Computed values

Sc₂MnCo₂Al [C2/m, monoclinic] | DFT-PBEsol | mean nearest-neighbour (NN) distance of manganese for a coordination number of 12: 2.685 Å | mean nearest-neighbour (NN) distance of cobalt for a coordination number of 12: 2.682 Å